{"compound": "OH-covered m-HfO₂(1̄11) (terminal hydroxyls: 2.3 nm⁻², bridging hydroxyls: 2.3 nm⁻²)", "system": "RuO4 adsorbed, 1.31 nm² periodic slab, gas held at 10 Pa", "method": "transition-state theory on optB88-vdW//r2SCAN+rVV10", "remark": "not checked against measurements", "log10 of the equilibrium fractional coverage by the intact molecule at 250 °C, ignoring reactions": -2.7}